r²SCAN+rVV10 predicts that the reaction O-H* + ZrCp(NMe2)3 → O-Zr(C5H5)(NMe2)2* + HNMe2 (ZrCp(NMe2)3 = (cyclopentadienyl)tris(dimethylamido)zirconium) at a full inhibitor layer of butanethiol (bound by BuSH + OH* → C4H9S* + H2O; 3.3 per nm²), less one molecule per cell, on amorphous HfO$_2$ with 6.7 OH per 100 Å² of surface (supercell area of 1.19 nm²) (remark: not checked against measurements; an unconfirmed saddle; one patch of a glass that a learned potential made) has a saddle-point energy relative to the isolated reactants of -0.61 eV and an activation barrier relative to the adsorbed state of 0.40 eV.